α-cristobalite SiO2(101) surface with 4.9 single silanol groups per nm², band of the bend of OH bonded to Hf and Si (the higher in wavenumber of 2 such; one mode per cell) at the reacting site before the step Hf-O-H* + SiMe3(NMe2) → Hf-O-SiMe3* + HNMe2 (earlier: HfCl4 binds at O-H and loses Cl as HCl, then H2O replaces the grafted group's Cl with OH, releasing HCl (three times)), simulation cell of 1.6 nm² by r2SCAN+rVV10 (remark: such values missed their lab check in r2SCAN+rVV10) → band position (harmonic approximation) 1005 1/cm